First-principles data

Compound, System, Theory, Remark, ¹⁷O quadrupolar coupling constant C_Q [MHz]
low-density a-InGaZnO4 (ρ = 4.75 g/cm³), "O atom (bonded to 2 In and 1 Ga; 3.67 Å from the defect) at interstitial H (charge -1; as a hydroxyl; nearest metals In at 2.6 Å, Zn at 2.7 Å, In at 2.7 Å, Ga at 3.0 Å and Ga at 3.1 Å)", HSE06 on r2SCAN geometries, "such values missed their lab check; a learned potential made the glass; metals trap two of the electrons, and in HSE06 such forms are almost never as stable as charge +1", 5.00